Calculated properties

Within r2SCAN+rVV10, Rb2Sc2HfS6 (C2/m) is found to have an electron mass (along b) of 0.55 m_e, an electron mass (at 3° from a) of 0.68 m_e and an electron mass (at 3° from the normal to the ab plane) of 1.7 m_e. tetragonal AsCeO2Y (No. 107) was studied in r2SCAN, where its electron mass (in the ab plane) equals 10 m_e and its electron mass (along c) equals 15 m_e. rhombohedral manganese disulfide (MnS2) (No. 166) was studied in r2SCAN+rVV10, where its electron mass (in the ab plane) equals 0.69 m_e and its electron mass (along c) equals 36 m_e. Within r2SCAN+rVV10, monoclinic Br6Np2Tl (No. 12) is found to have an electron mass (at 12° from [10−1]) of 3.5 m_e, an electron mass (at 18° from [101]) of 12 m_e and an electron mass (along b) of 48 m_e. monoclinic KRb2Te4U (No. 10) was studied in r2SCAN+rVV10, where its electron mass (along b) equals 1.2 m_e and its electron mass (at 3° from [101]) equals 46 m_e. Within r2SCAN+rVV10, orthorhombic CdCeFrSe3 (No. 63) is found to have an electron mass (along a) of 12 m_e and an electron mass (along c) of 25 m_e. Within r2SCAN+U, triclinic BaO18V13 (No. 1) is found to have an electron mass (at 34° from the normal to the ab plane) of 8.7 m_e, an electron mass (at 25° from the normal to the bc plane) of 22 m_e and an electron mass (at 34° from c) of 40 m_e. Within r2SCAN, LuYSi2O7 (C2) is found to have an electron mass (at 9° from [10−1]) of 0.50 m_e, an electron mass (at 12° from [101]) of 0.54 m_e and an electron mass (along b) of 0.57 m_e. Within r2SCAN, triclinic Fr4O8P2Pd (No. 2) is found to have an electron mass (at 12° from [10−1]) of 21 m_e. monoclinic Cs2NdSe4Tm (No. 10) was studied in r2SCAN+rVV10, where its electron mass (along b) equals 0.39 m_e, its electron mass (at 6° from the normal to the bc plane) equals 0.49 m_e and its electron mass (at 6° from c) equals 0.61 m_e. rhombohedral Ce3Na4NpS8 (No. 166) was studied in r2SCAN, where its electron mass (in the ab plane) equals 1.2 m_e and its electron mass (along c) equals 1.1 m_e. monoclinic AgCl2I (No. 12) was studied in r2SCAN+rVV10, where its electron mass (at 20° from the normal to the ab plane) equals 0.25 m_e, its electron mass (along b) equals 0.96 m_e and its electron mass (at 20° from a) equals 3.2 m_e. Within r2SCAN+rVV10, monoclinic C19H10ClNO4 (No. 9) is found to have an electron mass (at 4° from a) of 4.5 m_e, an electron mass (along b) of 5.0 m_e and an electron mass (at 4° from the normal to the ab plane) of 18 m_e. Within r2SCAN, Ba3OsO7 (P4/mbm) is found to have an electron mass (in the ab plane) of 1.8 m_e and an electron mass (along c) of 3.3 m_e. monoclinic C8H20Cl4N2Pb (No. 14) was studied in r2SCAN+rVV10, where its electron mass (along b) equals 0.40 m_e and its electron mass (along c) equals 0.44 m_e. Within r2SCAN+U, monoclinic NbO5W (No. 15) is found to have an electron mass (at 4° from the normal to the bc plane) of 0.40 m_e, an electron mass (along b) of 1.1 m_e and an electron mass (at 4° from c) of 2.6 m_e.